Relaxed structures from a DFT study of the ligand transfer F* + AlCl2(CH3) → Cl* + AlFCl(CH3), which hands Cl to a top Sn atom (originally bonded to 5 O and 1 F) on fluorinated rutile SnO2(110), with 9.3 F per nm²

They can include metastable forms and reference structures, such as a clean host or a free molecule. Learned potentials proposed many of the starting structures, and made any amorphous part.

A slab (AlCCl2F24H3O84Sn48), relaxed in r2SCAN+rVV10 with the first 78 atoms held:
163
Lattice="11.7086 0 0 4.0184 10.9974 0 0 0 32.5" pbc="T T F"
F 2.622 1.834 6.001
F 5.241 3.667 6.001
F 7.865 5.499 6.001
F 10.487 7.33 6.001
F 13.108 9.16 6.001
F 4.019 10.996 6
F 7.162 0.92 6.77
F 9.783 2.751 6.77
F 12.404 4.586 6.769
F 3.317 6.419 6.77
F 5.939 8.251 6.77
F 8.559 10.085 6.769
Sn 11.705 0.003 7.896
Sn 2.618 1.837 7.897
Sn 5.239 3.67 7.898
Sn 7.86 5.502 7.898
Sn 10.481 7.336 7.897
Sn 13.102 9.168 7.897
O 9.626 0.187 8.003
O 4.697 1.655 8.011
O 12.247 2.02 8.004
O 7.318 3.487 8.01
O 3.159 3.853 8.006
O 9.939 5.321 8.011
O 5.781 5.686 8.006
O 12.56 7.154 8.012
O 8.402 7.519 8.005
O 3.473 8.987 8.01
O 11.023 9.352 8.005
O 6.094 10.82 8.011
Sn 5.851 0.004 8.1
Sn 8.472 1.837 8.101
Sn 11.093 3.67 8.098
Sn 13.714 5.503 8.1
Sn 4.627 7.336 8.1
Sn 7.248 9.169 8.099
O 7.161 0.921 9.353
O 9.782 2.755 9.352
O 12.402 4.587 9.352
O 3.316 6.42 9.352
O 5.937 8.254 9.352
O 8.558 10.087 9.352
O 11.704 0.006 9.982
O 2.617 1.838 9.983
O 5.239 3.671 9.983
O 7.86 5.503 9.983
O 10.481 7.336 9.983
O 13.102 9.17 9.983
Sn 1.308 0.92 11.277
Sn 3.929 2.753 11.277
Sn 6.55 4.586 11.278
Sn 9.171 6.419 11.278
Sn 11.792 8.252 11.277
Sn 14.413 10.085 11.277
O 9.217 0.772 11.363
Sn 7.162 0.921 11.416
O 5.106 1.071 11.364
O 11.839 2.604 11.364
Sn 9.783 2.753 11.415
O 7.727 2.903 11.363
O 2.751 4.437 11.364
Sn 12.404 4.586 11.414
O 10.348 4.736 11.364
O 5.373 6.27 11.362
Sn 3.317 6.42 11.415
O 12.969 6.569 11.362
O 7.994 8.103 11.363
Sn 5.938 8.252 11.415
O 3.882 8.402 11.363
O 10.614 9.936 11.362
Sn 8.559 10.085 11.415
O 6.503 10.235 11.362
O 11.706 0.004 12.594
O 2.618 1.837 12.595
O 5.239 3.671 12.595
O 7.86 5.504 12.595
O 10.482 7.336 12.595
O 13.102 9.169 12.594
O 8.558 10.083 13.446
O 7.172 0.926 13.454
O 9.785 2.754 13.458
O 12.405 4.586 13.458
O 3.317 6.419 13.459
O 5.93 8.245 13.455
Sn 11.706 0.003 14.63
Sn 2.62 1.838 14.634
Sn 5.238 3.668 14.637
Sn 7.86 5.502 14.631
Sn 10.483 7.336 14.633
Sn 13.102 9.167 14.636
Sn 5.857 0.007 14.743
O 9.65 0.153 14.699
O 4.676 1.685 14.682
O 12.273 1.985 14.702
O 7.295 3.52 14.697
O 3.184 3.819 14.695
O 9.916 5.355 14.698
O 5.803 5.651 14.702
O 12.538 7.187 14.693
O 8.425 7.486 14.691
O 3.449 9.018 14.698
Sn 7.242 9.164 14.749
O 11.046 9.32 14.685
O 6.073 10.851 14.688
Sn 8.477 1.839 14.777
Sn 11.096 3.671 14.775
Sn 13.715 5.502 14.774
Sn 4.623 7.332 14.78
O 8.559 10.088 16.034
O 7.151 0.915 16.069
O 9.783 2.756 16.072
O 12.406 4.589 16.074
O 3.314 6.419 16.079
O 5.943 8.258 16.072
O 2.64 1.826 16.706
O 5.239 3.646 16.712
O 7.855 5.513 16.7
O 10.482 7.351 16.705
O 13.086 9.171 16.709
O 4.027 10.986 16.698
Sn 1.306 0.926 17.941
Sn 9.176 6.415 17.945
O 9.245 0.738 18.036
O 11.861 2.572 18.037
Sn 3.928 2.751 17.986
O 7.706 2.935 18.048
Sn 6.55 4.585 17.951
O 10.327 4.767 18.047
Sn 11.791 8.249 17.98
Sn 14.414 10.083 17.95
Sn 7.171 0.922 18.143
O 5.071 1.076 18.103
O 2.776 4.403 18.059
O 5.399 6.24 18.052
O 12.947 6.601 18.066
O 8.028 8.086 18.067
O 3.864 8.434 18.06
O 10.611 9.897 18.091
Sn 8.557 10.081 18.073
O 6.502 10.272 18.074
Sn 9.786 2.754 18.156
Sn 12.405 4.584 18.159
Sn 3.316 6.416 18.164
Sn 5.936 8.249 18.153
F 0.007 0.002 19.278
F 2.593 1.834 19.29
F 5.25 3.675 19.293
F 7.861 5.514 19.28
F 10.468 7.324 19.291
F 13.105 9.18 19.291
F 7.182 0.906 20.04
F 9.788 2.743 20.053
F 12.402 4.574 20.056
F 3.346 6.429 20.062
F 5.991 8.282 20.057
F 8.48 10.008 20.089
Cl 4.702 1.502 21.841
Al 8.941 10.386 21.806
Cl 10.85 9.465 21.941
H 6.582 9.799 22.556
H 7.668 8.385 22.721
C 7.566 9.458 22.881
H 7.73 9.708 23.929

A slab (AlCCl2F24H3O84Sn48), relaxed in r2SCAN+rVV10 with the first 78 atoms held:
163
Lattice="11.7086 0 0 4.0184 10.9974 0 0 0 32.5" pbc="T T F"
F 2.622 1.834 6.001
F 5.241 3.667 6.001
F 7.865 5.499 6.001
F 10.487 7.33 6.001
F 13.108 9.16 6.001
F 4.019 10.996 6
F 7.162 0.92 6.77
F 9.783 2.751 6.77
F 12.404 4.586 6.769
F 3.317 6.419 6.77
F 5.939 8.251 6.77
F 8.559 10.085 6.769
Sn 11.705 0.003 7.896
Sn 2.618 1.837 7.897
Sn 5.239 3.67 7.898
Sn 7.86 5.502 7.898
Sn 10.481 7.336 7.897
Sn 13.102 9.168 7.897
O 9.626 0.187 8.003
O 4.697 1.655 8.011
O 12.247 2.02 8.004
O 7.318 3.487 8.01
O 3.159 3.853 8.006
O 9.939 5.321 8.011
O 5.781 5.686 8.006
O 12.56 7.154 8.012
O 8.402 7.519 8.005
O 3.473 8.987 8.01
O 11.023 9.352 8.005
O 6.094 10.82 8.011
Sn 5.851 0.004 8.1
Sn 8.472 1.837 8.101
Sn 11.093 3.67 8.098
Sn 13.714 5.503 8.1
Sn 4.627 7.336 8.1
Sn 7.248 9.169 8.099
O 7.161 0.921 9.353
O 9.782 2.755 9.352
O 12.402 4.587 9.352
O 3.316 6.42 9.352
O 5.937 8.254 9.352
O 8.558 10.087 9.352
O 11.704 0.006 9.982
O 2.617 1.838 9.983
O 5.239 3.671 9.983
O 7.86 5.503 9.983
O 10.481 7.336 9.983
O 13.102 9.17 9.983
Sn 1.308 0.92 11.277
Sn 3.929 2.753 11.277
Sn 6.55 4.586 11.278
Sn 9.171 6.419 11.278
Sn 11.792 8.252 11.277
Sn 14.413 10.085 11.277
O 9.217 0.772 11.363
Sn 7.162 0.921 11.416
O 5.106 1.071 11.364
O 11.839 2.604 11.364
Sn 9.783 2.753 11.415
O 7.727 2.903 11.363
O 2.751 4.437 11.364
Sn 12.404 4.586 11.414
O 10.348 4.736 11.364
O 5.373 6.27 11.362
Sn 3.317 6.42 11.415
O 12.969 6.569 11.362
O 7.994 8.103 11.363
Sn 5.938 8.252 11.415
O 3.882 8.402 11.363
O 10.614 9.936 11.362
Sn 8.559 10.085 11.415
O 6.503 10.235 11.362
O 11.706 0.004 12.594
O 2.618 1.837 12.595
O 5.239 3.671 12.595
O 7.86 5.504 12.595
O 10.482 7.336 12.595
O 13.102 9.169 12.594
O 8.557 10.084 13.447
O 7.171 0.928 13.455
O 9.785 2.755 13.461
O 12.404 4.587 13.46
O 3.317 6.42 13.462
O 5.928 8.246 13.457
Sn 11.705 0.004 14.63
Sn 2.619 1.838 14.631
Sn 5.238 3.67 14.635
Sn 7.86 5.503 14.631
Sn 10.483 7.336 14.632
Sn 13.102 9.168 14.634
Sn 5.857 0.009 14.742
O 9.649 0.154 14.703
O 4.676 1.686 14.689
O 12.272 1.985 14.704
O 7.295 3.521 14.703
O 3.184 3.819 14.7
O 9.916 5.356 14.704
O 5.804 5.652 14.705
O 12.537 7.188 14.7
O 8.425 7.487 14.694
O 3.449 9.019 14.704
Sn 7.24 9.163 14.746
O 11.046 9.321 14.689
O 6.072 10.851 14.693
Sn 8.477 1.84 14.778
Sn 11.095 3.672 14.776
Sn 13.714 5.503 14.776
Sn 4.623 7.333 14.782
O 8.559 10.086 16.033
O 7.152 0.915 16.073
O 9.783 2.754 16.078
O 12.405 4.588 16.078
O 3.315 6.419 16.083
O 5.946 8.258 16.078
O 2.633 1.827 16.706
O 5.241 3.653 16.711
O 7.853 5.516 16.705
O 10.477 7.354 16.707
O 13.087 9.176 16.711
O 4.026 10.99 16.704
Sn 1.306 0.927 17.947
Sn 9.176 6.416 17.948
Sn 3.925 2.755 17.974
Sn 6.549 4.587 17.954
Sn 11.792 8.249 17.974
Sn 14.413 10.085 17.954
O 9.239 0.738 18.06
Sn 7.167 0.924 18.145
O 5.067 1.079 18.097
O 11.861 2.572 18.052
O 7.703 2.934 18.061
O 2.775 4.405 18.065
O 10.325 4.768 18.054
O 5.399 6.242 18.068
O 12.947 6.602 18.066
O 8.031 8.091 18.089
O 3.864 8.437 18.068
O 10.611 9.897 18.094
Sn 8.558 10.084 18.066
O 6.505 10.274 18.089
Sn 9.785 2.755 18.161
Sn 12.404 4.586 18.161
Sn 3.315 6.418 18.166
Sn 5.935 8.251 18.159
F 0.009 0.001 19.285
F 2.604 1.832 19.294
F 5.246 3.669 19.293
F 7.861 5.515 19.286
F 10.471 7.328 19.295
F 13.103 9.177 19.293
F 7.117 0.887 20.048
F 9.775 2.746 20.06
F 12.4 4.582 20.06
F 3.337 6.432 20.065
F 5.996 8.296 20.065
F 8.524 10.053 20.103
Al 9.023 10.413 21.788
Cl 4.717 1.495 21.99
Cl 10.884 9.441 22.006
H 6.658 9.821 22.52
H 7.737 8.37 22.6
C 7.616 9.423 22.848
H 7.822 9.634 23.896

A slab (AlCCl2F24H3O84Sn48), relaxed in r2SCAN+rVV10 with the first 78 atoms held:
163
Lattice="11.7086 0 0 4.0184 10.9974 0 0 0 32.5" pbc="T T F"
F 2.622 1.834 6.001
F 5.241 3.667 6.001
F 7.865 5.499 6.001
F 10.487 7.33 6.001
F 13.108 9.16 6.001
F 4.019 10.996 6
F 7.162 0.92 6.77
F 9.783 2.751 6.77
F 12.404 4.586 6.769
F 3.317 6.419 6.77
F 5.939 8.251 6.77
F 8.559 10.085 6.769
Sn 11.705 0.003 7.896
Sn 2.618 1.837 7.897
Sn 5.239 3.67 7.898
Sn 7.86 5.502 7.898
Sn 10.481 7.336 7.897
Sn 13.102 9.168 7.897
O 9.626 0.187 8.003
O 4.697 1.655 8.011
O 12.247 2.02 8.004
O 7.318 3.487 8.01
O 3.159 3.853 8.006
O 9.939 5.321 8.011
O 5.781 5.686 8.006
O 12.56 7.154 8.012
O 8.402 7.519 8.005
O 3.473 8.987 8.01
O 11.023 9.352 8.005
O 6.094 10.82 8.011
Sn 5.851 0.004 8.1
Sn 8.472 1.837 8.101
Sn 11.093 3.67 8.098
Sn 13.714 5.503 8.1
Sn 4.627 7.336 8.1
Sn 7.248 9.169 8.099
O 7.161 0.921 9.353
O 9.782 2.755 9.352
O 12.402 4.587 9.352
O 3.316 6.42 9.352
O 5.937 8.254 9.352
O 8.558 10.087 9.352
O 11.704 0.006 9.982
O 2.617 1.838 9.983
O 5.239 3.671 9.983
O 7.86 5.503 9.983
O 10.481 7.336 9.983
O 13.102 9.17 9.983
Sn 1.308 0.92 11.277
Sn 3.929 2.753 11.277
Sn 6.55 4.586 11.278
Sn 9.171 6.419 11.278
Sn 11.792 8.252 11.277
Sn 14.413 10.085 11.277
O 9.217 0.772 11.363
Sn 7.162 0.921 11.416
O 5.106 1.071 11.364
O 11.839 2.604 11.364
Sn 9.783 2.753 11.415
O 7.727 2.903 11.363
O 2.751 4.437 11.364
Sn 12.404 4.586 11.414
O 10.348 4.736 11.364
O 5.373 6.27 11.362
Sn 3.317 6.42 11.415
O 12.969 6.569 11.362
O 7.994 8.103 11.363
Sn 5.938 8.252 11.415
O 3.882 8.402 11.363
O 10.614 9.936 11.362
Sn 8.559 10.085 11.415
O 6.503 10.235 11.362
O 11.706 0.004 12.594
O 2.618 1.837 12.595
O 5.239 3.671 12.595
O 7.86 5.504 12.595
O 10.482 7.336 12.595
O 13.102 9.169 12.594
O 7.16 0.92 13.447
O 9.791 2.76 13.454
O 12.406 4.588 13.458
O 3.316 6.42 13.458
O 5.938 8.252 13.459
O 8.55 10.08 13.455
Sn 11.704 0.003 14.636
Sn 2.618 1.837 14.63
Sn 5.241 3.672 14.634
Sn 7.859 5.502 14.637
Sn 10.481 7.336 14.631
Sn 13.104 9.17 14.633
Sn 5.845 0 14.749
O 9.648 0.156 14.684
O 4.675 1.687 14.69
Sn 8.477 1.841 14.745
O 12.27 1.986 14.698
O 7.297 3.518 14.684
O 3.186 3.819 14.7
O 9.915 5.354 14.699
O 5.805 5.652 14.694
O 12.537 7.189 14.7
O 8.424 7.484 14.701
O 3.449 9.02 14.694
O 11.046 9.32 14.69
O 6.07 10.852 14.7
Sn 11.097 3.673 14.776
Sn 13.717 5.505 14.775
Sn 4.627 7.336 14.774
Sn 7.244 9.166 14.779
O 7.163 0.922 16.038
O 9.773 2.746 16.069
O 12.405 4.588 16.071
O 3.32 6.421 16.074
O 5.936 8.25 16.078
O 8.566 10.09 16.072
O 11.686 0.01 16.71
O 2.629 1.825 16.699
O 5.258 3.662 16.707
O 7.857 5.483 16.711
O 10.474 7.352 16.699
O 13.1 9.19 16.706
Sn 1.307 0.92 17.949
Sn 3.927 2.759 17.944
Sn 9.17 6.42 17.949
Sn 11.797 8.249 17.944
O 11.865 2.573 18.04
O 2.773 4.406 18.044
Sn 6.548 4.585 17.985
O 10.327 4.771 18.038
O 12.947 6.601 18.041
Sn 14.412 10.084 17.982
O 9.213 0.735 18.101
Sn 7.159 0.919 18.079
O 5.103 1.107 18.073
Sn 9.79 2.759 18.142
O 7.691 2.911 18.101
O 5.396 6.237 18.066
O 8.019 8.075 18.057
O 3.858 8.435 18.062
O 10.648 9.921 18.075
O 6.484 10.269 18.054
Sn 12.406 4.589 18.156
Sn 3.316 6.419 18.159
Sn 5.936 8.252 18.163
Sn 8.555 10.084 18.151
F 0.004 0.013 19.291
F 2.629 1.833 19.279
F 5.217 3.664 19.291
F 7.873 5.507 19.291
F 10.482 7.346 19.279
F 13.091 9.152 19.291
F 9.8 2.764 20.038
F 7.074 0.856 20.098
F 12.399 4.588 20.053
F 3.307 6.416 20.057
F 5.955 8.268 20.061
F 8.598 10.118 20.056
Al 7.569 1.226 21.811
Cl 7.347 3.34 21.848
Cl 9.481 0.302 21.887
H 9.502 10.869 22.282
C 6.23 0.304 22.949
H 10.752 10.523 23.52
H 5.773 1.041 23.609

A slab (AlCCl2F24H3O84Sn48), relaxed in r2SCAN+rVV10 with the first 78 atoms held:
163
Lattice="11.7086 0 0 4.0184 10.9974 0 0 0 32.5" pbc="T T F"
F 2.622 1.834 6.001
F 5.241 3.667 6.001
F 7.865 5.499 6.001
F 10.487 7.33 6.001
F 13.108 9.16 6.001
F 4.019 10.996 6
F 7.162 0.92 6.77
F 9.783 2.751 6.77
F 12.404 4.586 6.769
F 3.317 6.419 6.77
F 5.939 8.251 6.77
F 8.559 10.085 6.769
Sn 11.705 0.003 7.896
Sn 2.618 1.837 7.897
Sn 5.239 3.67 7.898
Sn 7.86 5.502 7.898
Sn 10.481 7.336 7.897
Sn 13.102 9.168 7.897
O 9.626 0.187 8.003
O 4.697 1.655 8.011
O 12.247 2.02 8.004
O 7.318 3.487 8.01
O 3.159 3.853 8.006
O 9.939 5.321 8.011
O 5.781 5.686 8.006
O 12.56 7.154 8.012
O 8.402 7.519 8.005
O 3.473 8.987 8.01
O 11.023 9.352 8.005
O 6.094 10.82 8.011
Sn 5.851 0.004 8.1
Sn 8.472 1.837 8.101
Sn 11.093 3.67 8.098
Sn 13.714 5.503 8.1
Sn 4.627 7.336 8.1
Sn 7.248 9.169 8.099
O 7.161 0.921 9.353
O 9.782 2.755 9.352
O 12.402 4.587 9.352
O 3.316 6.42 9.352
O 5.937 8.254 9.352
O 8.558 10.087 9.352
O 11.704 0.006 9.982
O 2.617 1.838 9.983
O 5.239 3.671 9.983
O 7.86 5.503 9.983
O 10.481 7.336 9.983
O 13.102 9.17 9.983
Sn 1.308 0.92 11.277
Sn 3.929 2.753 11.277
Sn 6.55 4.586 11.278
Sn 9.171 6.419 11.278
Sn 11.792 8.252 11.277
Sn 14.413 10.085 11.277
O 9.217 0.772 11.363
Sn 7.162 0.921 11.416
O 5.106 1.071 11.364
O 11.839 2.604 11.364
Sn 9.783 2.753 11.415
O 7.727 2.903 11.363
O 2.751 4.437 11.364
Sn 12.404 4.586 11.414
O 10.348 4.736 11.364
O 5.373 6.27 11.362
Sn 3.317 6.42 11.415
O 12.969 6.569 11.362
O 7.994 8.103 11.363
Sn 5.938 8.252 11.415
O 3.882 8.402 11.363
O 10.614 9.936 11.362
Sn 8.559 10.085 11.415
O 6.503 10.235 11.362
O 11.706 0.004 12.594
O 2.618 1.837 12.595
O 5.239 3.671 12.595
O 7.86 5.504 12.595
O 10.482 7.336 12.595
O 13.102 9.169 12.594
O 7.16 0.92 13.448
O 9.792 2.76 13.456
O 12.406 4.588 13.46
O 3.317 6.42 13.46
O 5.937 8.252 13.462
O 8.549 10.079 13.457
Sn 11.704 0.004 14.634
Sn 2.618 1.837 14.63
Sn 5.24 3.671 14.632
Sn 7.859 5.503 14.635
Sn 10.481 7.336 14.631
Sn 13.104 9.17 14.632
Sn 5.843 -0.001 14.747
O 9.648 0.156 14.688
O 4.675 1.687 14.693
Sn 8.478 1.842 14.743
O 12.27 1.986 14.702
O 7.297 3.519 14.688
O 3.185 3.819 14.704
O 9.916 5.354 14.703
O 5.805 5.652 14.7
O 12.537 7.189 14.704
O 8.425 7.485 14.704
O 3.449 9.021 14.699
O 11.046 9.32 14.693
O 6.07 10.852 14.703
Sn 11.098 3.673 14.777
Sn 13.716 5.505 14.776
Sn 4.627 7.336 14.776
Sn 7.244 9.166 14.781
O 7.162 0.922 16.036
O 9.773 2.747 16.073
O 12.404 4.588 16.078
O 3.318 6.421 16.078
O 5.936 8.252 16.083
O 8.567 10.092 16.077
O 11.689 0.011 16.711
O 2.629 1.825 16.704
O 5.256 3.659 16.708
O 7.861 5.484 16.712
O 10.474 7.351 16.704
O 13.098 9.188 16.707
Sn 3.927 2.76 17.947
Sn 11.797 8.249 17.948
Sn 1.307 0.92 17.953
Sn 6.546 4.587 17.977
Sn 9.17 6.42 17.953
Sn 14.413 10.082 17.975
O 9.213 0.733 18.098
Sn 7.161 0.92 18.07
O 5.107 1.108 18.091
O 11.861 2.571 18.056
Sn 9.789 2.758 18.145
O 7.689 2.911 18.101
O 2.773 4.405 18.05
O 10.324 4.768 18.058
O 5.396 6.237 18.065
O 12.947 6.601 18.052
O 8.02 8.075 18.065
O 3.859 8.435 18.066
O 10.651 9.924 18.089
O 6.486 10.269 18.066
Sn 12.406 4.588 18.16
Sn 3.316 6.419 18.161
Sn 5.936 8.251 18.165
Sn 8.556 10.083 18.155
F 11.706 0.012 19.293
F 2.629 1.833 19.285
F 5.223 3.666 19.295
F 7.868 5.503 19.294
F 10.481 7.348 19.285
F 13.092 9.159 19.295
F 9.75 2.729 20.047
F 7.119 0.881 20.108
F 12.398 4.58 20.059
F 3.311 6.415 20.06
F 5.957 8.265 20.065
F 8.609 10.121 20.064
Al 7.62 1.258 21.794
Cl 7.334 3.345 21.946
Cl 9.488 0.295 21.991
H 9.521 10.929 22.17
C 6.223 0.294 22.904
H 10.754 10.485 23.423
H 5.802 1.032 23.582

A slab (AlCCl2F24H3O84Sn48), relaxed in r2SCAN+rVV10 with the first 78 atoms held:
163
Lattice="11.7086 0 0 4.0184 10.9974 0 0 0 32.5" pbc="T T F"
F 2.622 1.834 6.001
F 5.241 3.667 6.001
F 7.865 5.499 6.001
F 10.487 7.33 6.001
F 13.108 9.16 6.001
F 4.019 10.996 6
F 7.162 0.92 6.77
F 9.783 2.751 6.77
F 12.404 4.586 6.769
F 3.317 6.419 6.77
F 5.939 8.251 6.77
F 8.559 10.085 6.769
Sn 11.705 0.003 7.896
Sn 2.618 1.837 7.897
Sn 5.239 3.67 7.898
Sn 7.86 5.502 7.898
Sn 10.481 7.336 7.897
Sn 13.102 9.168 7.897
O 9.626 0.187 8.003
O 4.697 1.655 8.011
O 12.247 2.02 8.004
O 7.318 3.487 8.01
O 3.159 3.853 8.006
O 9.939 5.321 8.011
O 5.781 5.686 8.006
O 12.56 7.154 8.012
O 8.402 7.519 8.005
O 3.473 8.987 8.01
O 11.023 9.352 8.005
O 6.094 10.82 8.011
Sn 5.851 0.004 8.1
Sn 8.472 1.837 8.101
Sn 11.093 3.67 8.098
Sn 13.714 5.503 8.1
Sn 4.627 7.336 8.1
Sn 7.248 9.169 8.099
O 7.161 0.921 9.353
O 9.782 2.755 9.352
O 12.402 4.587 9.352
O 3.316 6.42 9.352
O 5.937 8.254 9.352
O 8.558 10.087 9.352
O 11.704 0.006 9.982
O 2.617 1.838 9.983
O 5.239 3.671 9.983
O 7.86 5.503 9.983
O 10.481 7.336 9.983
O 13.102 9.17 9.983
Sn 1.308 0.92 11.277
Sn 3.929 2.753 11.277
Sn 6.55 4.586 11.278
Sn 9.171 6.419 11.278
Sn 11.792 8.252 11.277
Sn 14.413 10.085 11.277
O 9.217 0.772 11.363
Sn 7.162 0.921 11.416
O 5.106 1.071 11.364
O 11.839 2.604 11.364
Sn 9.783 2.753 11.415
O 7.727 2.903 11.363
O 2.751 4.437 11.364
Sn 12.404 4.586 11.414
O 10.348 4.736 11.364
O 5.373 6.27 11.362
Sn 3.317 6.42 11.415
O 12.969 6.569 11.362
O 7.994 8.103 11.363
Sn 5.938 8.252 11.415
O 3.882 8.402 11.363
O 10.614 9.936 11.362
Sn 8.559 10.085 11.415
O 6.503 10.235 11.362
O 11.706 0.004 12.594
O 2.618 1.837 12.595
O 5.239 3.671 12.595
O 7.86 5.504 12.595
O 10.482 7.336 12.595
O 13.102 9.169 12.594
O 7.158 0.927 13.448
O 9.787 2.763 13.454
O 12.401 4.589 13.457
O 3.316 6.421 13.455
O 5.937 8.255 13.457
O 8.549 10.085 13.454
Sn 11.701 0.005 14.635
Sn 2.616 1.839 14.629
Sn 5.238 3.672 14.631
Sn 7.859 5.505 14.63
Sn 10.483 7.341 14.635
Sn 13.101 9.171 14.642
O 9.646 0.157 14.676
O 4.674 1.688 14.69
O 12.269 1.988 14.694
O 7.294 3.52 14.689
O 3.184 3.82 14.687
O 9.916 5.357 14.701
O 5.804 5.652 14.686
O 12.538 7.189 14.697
O 8.425 7.487 14.694
O 3.447 9.02 14.696
O 11.045 9.323 14.676
O 6.068 10.854 14.701
Sn 5.846 0.003 14.751
Sn 8.476 1.841 14.752
Sn 11.094 3.673 14.78
Sn 13.714 5.505 14.772
Sn 4.625 7.336 14.772
Sn 7.245 9.17 14.778
O 7.168 0.912 16.044
O 9.775 2.743 16.072
O 12.411 4.58 16.07
O 3.318 6.417 16.069
O 5.941 8.244 16.069
O 8.57 10.091 16.071
O 11.674 0.022 16.702
O 2.627 1.841 16.697
O 5.239 3.67 16.699
O 7.853 5.495 16.696
O 10.477 7.371 16.701
O 13.082 9.199 16.717
Sn 1.307 0.925 17.936
Sn 9.167 6.421 17.933
Sn 3.925 2.765 17.952
Sn 6.541 4.592 17.952
O 10.325 4.772 18.003
O 5.393 6.241 18.048
O 12.945 6.602 18.041
Sn 11.789 8.253 17.985
O 3.861 8.436 18.04
Sn 14.415 10.088 17.984
O 6.477 10.268 18.007
O 9.219 0.747 18.109
Sn 7.161 0.921 18.093
O 5.111 1.122 18.07
O 11.852 2.572 18.068
O 7.676 2.915 18.071
O 2.771 4.408 18.053
O 8.021 8.08 18.061
O 10.638 9.926 18.106
Sn 9.78 2.768 18.154
Sn 12.4 4.593 18.155
Sn 3.313 6.426 18.155
Sn 5.936 8.256 18.153
Sn 8.546 10.093 18.153
F 2.626 1.833 19.274
F 5.236 3.674 19.291
F 7.862 5.493 19.272
F 10.47 7.287 19.27
F 13.126 9.137 19.286
F 4.063 10.993 19.273
F 9.67 2.895 20.046
F 5.959 8.261 20.049
F 8.472 10.237 20.046
F 7.168 0.896 20.125
F 12.38 4.594 20.052
F 3.327 6.413 20.052
Cl 9.833 0.144 21.566
Cl 11.005 9.114 21.559
Al 7.711 0.112 21.698
H 7.281 2.274 22.943
H 5.819 1.239 22.964
C 6.905 1.257 23.066
H 7.185 0.884 24.052
